Compound & Space group & Case & Functional & Remark & Electron effective mass [electron masses] \\
\hline
orthorhombic perovskite magnesium metagermanate & - & ε_biax = -0.5% in the (001) plane & GGA-PBEsol & - & 0.38 \\
Bi2Te3 (bismuth telluride) & - & sheet & GGA-PBEsol & - & 0.09 \\
ordered Na0.5Li0.5NbO3 & R3, No. 146 & at a pressure of 2 GPa & GGA-PBEsol & - & 1.41 \\
PbCaTi2O6 & I-42m, No. 121 & - & TPSS & doubtful & 0.85 \\